DFT results

[first-order quasi-harmonic phonons in HSE06+D3 (with r2SCAN's k-mesh correction)] AlSiS [R-3m]: HSE06 bulk modulus (Reuss average) at 300 K = 41.0 GPa, mean atomic volume at 300 K from the HSE06 hybrid functional with lattice vibrations included = 20.79 Å³ per atom, fraction of the positive contribution to thermal expansion canceled by modes with negative Grüneisen parameters at 300 K (HSE06) = 21 %, minimum linear thermal expansion coefficient over all directions at 300 K (HSE06) = 3.6 10⁻⁶/K, maximum linear thermal expansion coefficient over all directions at 300 K (HSE06) = 6.2 10⁻⁶/K